Simulation summary

Ga2NP (R3m) by PBEsol => minimum optical phonon frequency ω_min at the Γ point (imaginary modes negative) 65.10 1/cm